Simulation summary

Mo(110) (clean surface), reaction MoO2Br2 → MoO2Br* + Br* at a full inhibitor layer of (dimethylamino)trimethylsilane (bound by SiMe3(NMe2) → SiC5H14N* + ½ H2; 2.0 per nm²), 1.54 nm² periodic slab model / r2SCAN+rVV10 (remark: other bonds change too; the inhibitors move aside, over an unknown barrier) / reacting Mo-Br distance at the transition state (shorter of two): 2.70 Å / reacting Mo-Br distance at the transition state (longer of two): 3.30 Å / reacting Mo-Mo distance at the transition state: 3.45 Å